Computed values

1. H2S on unpassivated NiAl(110), undissociated, 1.08 molecules/nm²: RPBE shortest bond from adsorbate S to surface Ni 2.35 Å
2. amorphous SiO2 with 4.1 OH per nm², reaction Mo(cht)(CO)3 → Mo(cht)(CO)2* + CO (Mo(cht)(CO)3 = tricarbonyl(cycloheptatriene)molybdenum) at a full inhibitor layer of trimethoxy(propyl)silane (bound by Si(nPr)(OMe)3 + H* → SiC5H13O2* + CH4O; 2.8 per nm²), less one molecule per cell,, 1.45 nm² cell: rev-vdW-DF2//r2SCAN+rVV10 (remark: not checked against measurements; one patch of a glass that a learned potential made; the slab has a lower form) reaction energy (from the separated reactants to the adsorbed products) 0.62 eV, reaction energy (from the separated reactants to the separated products) 0.88 eV